First-principles data

With LAK on r2SCAN geometries, we obtain for an O atom (bonded to 2 In and 1 Ga; 3.72 Å from the defect) at an O vacancy (charge 0; the missing O was bonded to 2 In and 1 Zn; nearest metals In at 1.8 Å, In at 1.8 Å, Zn at 2.9 Å, Zn at 3.4 Å and Ga at 3.6 Å) in amorphous InGaZnO4 (remark: such values missed their lab check; a learned potential made the glass) a ¹⁷O C_Q of 3.81 MHz.
Calculations on CH2CNHCH2 adsorbed on Ru(0001) with rev-vdW-DF2 yield a minimum bond length from adsorbed-species carbon to surface ruthenium of 2.04 Å, a minimum bond length from adsorbed-species nitrogen to surface ruthenium of 2.17 Å, a d_max(C-H) within the adsorbate of 1.10 Å, a C-C bond length of the adsorbed species of 1.43 Å, a d_max(C-N) within the adsorbate of 1.48 Å and a N-H bond length of the adsorbed species of 1.03 Å.
With r2SCAN+rVV10, we obtain for diffusion of the Al vacancy in bulk NiAl (remark: the same calculation in r2SCAN missed its lab check) a migration barrier E_m of 2.06 eV.
With r2SCAN+rVV10, we obtain for tetragonal (P42/nmc) Hf0.75Zr0.25O2 with Sr on 3.12% of the cation sites and compensating vacancies on 1.56% of the O sites (stress-free, one quasi-random Hf23Zr8SrO63 cell) (remark: this method missed its lab check; the tetragonal cell is distorted, and is tetragonal only on average; linear only in small fields) a one third of the trace of the static dielectric tensor at fixed strain of 31.3, a lowest principal static κ at fixed strain of 26.5, an intermediate principal low-frequency dielectric constant at constant strain, ionic plus electronic of 28.7 and a greatest principal value of the static relative permittivity tensor at zero strain change of 38.7.